Calculations on a neutral Zn vacancy (site 1 of 3) in MgCd2Zn3Se6 in P3m1 (36-atom cell) with r2SCAN meta-GGA yield a mean outward displacement of first-shell atoms from the defect site of -0.011 Å and a maximum atomic displacement in the host lattice of 0.107 Å. Calculations on YZrZn₂ in No. 123 with HSE06 hybrid DFT (remark: doubtful: it includes the strain energy of another functional's geometry) yield a formation energy of -0.3 eV/atom.